DFT results

* NbP [P63/mmc]: r2SCAN (remark: doubtful: it includes the strain energy of another functional's geometry) E − E(I41md) 72.57 meV atom⁻¹